DFT results

Sc2HfP3 (space group C2/m) by DFT (r2SCAN) -> V/N 18.4 Å³ per atom
Sr2ZnSbO6 (space group R-3) by DFT (r2SCAN) -> imaginary part of the interband dielectric function at 0.5 eV 8.8, imaginary part of the interband dielectric function at 0.75 eV 6.2, imaginary part of the interband dielectric function at 1 eV 4.0, imaginary part of the interband dielectric function at 1.25 eV 2.4, imaginary part of the interband dielectric function at 1.5 eV 1.5, imaginary part of the interband dielectric function at 2 eV 0.70
RbAgPdF5 (space group Imma) by hybrid DFT (HSE06) -> computed VBM–CBM gap 0.00 eV
La2Mg3 (space group P4/mmm) by DFT (r2SCAN) -> Js 0.001 T, spin polarization at EF -6 %